DFT results

| Crystal | Space group | Theory | Density of states at the Fermi level [per eV per atom] |
|---|---|---|---|
| FeCoRh2 | P4/mmm | r2SCAN meta-GGA | 0.57 |
| V4InSnC2 | P-6m2 | r2SCAN meta-GGA | 0.67 |
| Pa4OsRh3 | Pmm2, orthorhombic | r2SCAN meta-GGA | 1.11 |
| Sc11Ni4Al9 | Cmmm, orthorhombic | r2SCAN meta-GGA | 0.47 |
| Co21Ge2B6 | Fm-3m, cubic | r2SCAN meta-GGA | 0.78 |
| PdAu3 | Pmmn | r2SCAN meta-GGA | 0.28 |
| Ti3RhP2 | P-4m2, tetragonal | r2SCAN meta-GGA | 0.74 |
| DyIrGe2 | Immm, orthorhombic | r2SCAN meta-GGA | 0.28 |
| BaAu6Al4 | P1, triclinic | r2SCAN meta-GGA | 0.26 |
| Ba2Ag3InBi4 | P-4m2, tetragonal | r2SCAN+rVV10 | 0.23 |
| Sr3Ir4Ge4 | Immm, orthorhombic | r2SCAN meta-GGA | 0.41 |
| Sc3GeN | P4/mbm, tetragonal | r2SCAN meta-GGA | 0.56 |
| Pd6ZnAs2 | C2/m | r2SCAN meta-GGA | 0.41 |
| Ce8C3O4N | R-3m, rhombohedral | r2SCAN meta-GGA | 0.69 |
| VMn4Ga | C2/m, monoclinic | r2SCAN meta-GGA | 0.47 |
| SrAg2MnS4 | I-42m | r2SCAN meta-GGA | 0.36 |
| Gd2MgTl | Fm-3m, cubic | r2SCAN meta-GGA | 0.17 |
| La2In | P-6m2, hexagonal | r2SCAN meta-GGA | 0.75 |
| Zr6CuSe2 | P-62m, hexagonal | r2SCAN meta-GGA | 0.46 |
| Ba2Pd6CuP | R-3m, rhombohedral | r2SCAN meta-GGA | 0.16 |
| Sc4CoPd2Ag | R-3m | r2SCAN meta-GGA | 0.54 |
| HfCo3Al2 | P-3m1, trigonal | r2SCAN meta-GGA | 0.26 |
| MgAg6Ga2 | C2/m, monoclinic | r2SCAN meta-GGA | 0.27 |
| Ca7Y | Fm-3m, cubic | r2SCAN meta-GGA | 0.68 |